crystal & symmetry & case & method & result \\
\hline
C₈H₈BrNO₂ & P2₁, No. 4 & shear strain of +6.75% between the [100] and [010] directions & r2SCAN+D3(BJ) & mean distance to the nearest neighbour 1.185 Å; shortest distance from O to its first shell of neighbours 1.227 Å; longest distance from O to its first shell of neighbours 1.437 Å \\
AlGa2N3 & Cmc21 & - & DFT-PBEsol & mean electron effective mass 0.23 electron masses \\
Au₅NiSb & P4/mmm, No. 123 & in the Au₅NiAs lattice & DFT (r2SCAN) & density of states within about 0.2 eV of the Fermi level 0.449 states/eV per atom; shear modulus (Hill average) 31.85 GPa; Young's modulus (Hill average) 89.56 GPa; elastic constant C11 189.2 GPa; elastic constant C12 125.3 GPa; elastic constant C13 153.8 GPa \\
GePtS3Se & Pm & - & r2SCAN+rVV10 & mean electron effective mass 0.59 electron masses \\
Sc₂PbSb & Cmcm, No. 63 & - & DFT-PBEsol & volume 25 Å³ per atom \\
Ti5Ta & P-62m & -1.2% uniaxial strain along [0001] & hybrid DFT (HSE06) & volume 17 Å³ per atom \\
Ta4TiVFe2 & P4/mmm & - & DFT-PBEsol & formation energy -0.1 eV per atom \\
CaIn₂BaCl₆ & R3, No. 146 & - & hybrid DFT (HSE06) & mean electron effective mass 0.84 electron masses \\
ScSiSe₃ & R3̄, No. 148 & biaxially strained by +1.5% in the (0001) plane & PET-MAD-S 1.6+D3(BJ) (machine-learned potential) & volume 25 Å³ per atom \\
Pb2Cd3S4Se & R3m & - & hybrid DFT (HSE06) & calculated smallest direct gap 1.740 eV \\
MgHfPt₄Ga₂ & Amm2, No. 38 & - & MACE-MPA-0 (machine-learned potential) & formation energy -0.8 eV per atom \\
TiNb₃CN₃ & R3m, No. 160 & biaxially strained by -4.5% in the (101̄0) plane & DFT-PBEsol & density of states within about 0.2 eV of the Fermi level 0.413 states/eV per atom; energy relative to the unstrained cell 82.60 meV/atom; mean in-plane stress, positive in tension -28.98 GPa \\
Cs₂CeI₆ & P3̄m1, No. 164 & - & DFT-PBEsol & elastic Debye temperature 84.31 K \\
TaNiGe & P6̄2m, No. 189 & - & SevenNet-0 (machine-learned potential) & bulk modulus 172 GPa \\
Y2Pd2Co & Immm & at 15 GPa & DFT-PBEsol & lattice constant a 4.157 Å; lattice constant c 7.953 Å; density 8.688 g/cm³; mean distance to the nearest neighbour 2.574 Å; mean distance from the Pd site to its 10 nearest neighbours 2.722 Å \\
Ga₄N₂AsSb & Pmm2, No. 25 & - & DFT-PBEsol & density of states within about 0.2 eV of the Fermi level 0.186 states/eV per atom \\